Calculated properties

With r²SCAN, we obtain for Sc4MgCu (space group #123) a bulk modulus of 60 GPa.
Calculations on La2TiRh4As3 (space group #115) with r²SCAN yield a bulk modulus of 143 GPa.
Calculations on AlSiAsSe (space group #156) with r2SCAN+rVV10 yield a bulk modulus of 33 GPa.
Calculations on Nb5MoRu2 (space group #139) with r²SCAN yield a bulk modulus of 228 GPa.
Calculations on HfTaCAs (space group P-6m2) with r²SCAN yield a bulk modulus of 210 GPa.
With r²SCAN, we obtain for Ba3Rh7Zn2 (space group #166) a bulk modulus of 111 GPa.
Calculations on Ti2Rh3Sn2 (space group #160) with r²SCAN yield a bulk modulus of 172 GPa.
Calculations on C16H14BN6Tl (space group #4) with r2SCAN+rVV10 yield a bulk modulus of 13 GPa.
With r²SCAN, we obtain for Ni2Rh4Sn2B (space group I4/mmm) a bulk modulus of 209 GPa.
Calculations on Y2MgAu3 (space group #164) with r²SCAN yield a bulk modulus of 89 GPa.
With r²SCAN, we obtain for CuAg3Au4 (space group #139) a bulk modulus of 133 GPa.
Calculations on Sr3Al2MoO9 (space group #164) with r²SCAN yield a bulk modulus of 175 GPa.
Calculations on eta-carbide-type W3Co3N with r²SCAN yield a bulk modulus of 298 GPa.
With r2SCAN+U, we obtain for Ni15O28 (space group #1) a bulk modulus of 70 GPa.
Calculations on SrNi2Cu4 (space group I4/mmm) with r²SCAN yield a bulk modulus of 113 GPa.
With r2SCAN+rVV10, we obtain for La6AuTe2 (space group #189) a bulk modulus of 48 GPa.
With r²SCAN, we obtain for Ca4AlSn3 (space group #140) a bulk modulus of 42 GPa.
With r²SCAN, we obtain for NdPdCd2 (space group #63) a bulk modulus of 80 GPa.
Calculations on U3O8 (space group #40) with r2SCAN+U yield a bulk modulus of 155 GPa.
Calculations on Bi2Cu2Al2S3Cl8 (space group P63/m) with r2SCAN+rVV10 yield a bulk modulus of 28 GPa.
Calculations on Sr7Y6SF30 (space group #148) with r²SCAN yield a bulk modulus of 94 GPa.
With r²SCAN, we obtain for Pt2In2O7 (space group Fd-3m) a bulk modulus of 222 GPa.
Calculations on ZrTi2Zn (space group P4/mmm) with r²SCAN yield a bulk modulus of 90 GPa.
With r²SCAN, we obtain for FeCo3Al2 (space group #123) a bulk modulus of 189 GPa.